First-principles data

| crystal | space group | method | remark | enthalpy of mixing ΔH_mix from the Pmc21 end members Ag4AlGa and Pt4AlGa [meV atom⁻¹] |
|---|---|---|---|---|
| Ag3PtAlGa | Pm | WC | doubtful: it includes the strain energy of another functional's geometry | -41.05 |